compound, space group, case, functional, remark, result
TiMo4Al3, I4/mmm, -, AM05, -, density of states within about 0.2 eV of the Fermi level 0.626 states/eV per atom
PbCu2O3, Cmmm, -, r2SCAN, -, density of states within about 0.2 eV of the Fermi level 0.322 states/eV per atom
MgLu3O, Pm-3m, +2% biaxial strain in the (111) plane, r2SCAN, -, "density of states within about 0.2 eV of the Fermi level 0.511 states/eV per atom; energy relative to the unstrained cell 9.210 meV/atom; mean in-plane stress, positive in tension 3.479 GPa"
PtCoO2, R-3m, +3% biaxial strain in the (10-10) plane, PBEsol, "doubtful: the average over energy may be far from the value at the Fermi level itself, and can even change the other way", density of states within about 0.2 eV of the Fermi level 0.259 states/eV per atom
CrRh3, Pm-3m, -, optB88-vdW+SOC, -, "density of states within about 0.2 eV of the Fermi level 1.024 states/eV per atom; largest spin moment on one atom 1.780 μB; largest orbital moment on one atom, in size 0.021 μB"
Sc5RuAl4, P4/mmm, -, HSE06, -, density of states within about 0.2 eV of the Fermi level 0.296 states/eV per atom
TaMoRh6, P-6m2, -, r2SCAN, -, density of states within about 0.2 eV of the Fermi level 0.698 states/eV per atom
NbPt3, Pm-3m, on the lattice of NbCo3, r2SCAN, -, density of states within about 0.2 eV of the Fermi level 0.920 states/eV per atom; mean Fermi velocity 3.692 10⁵ m/s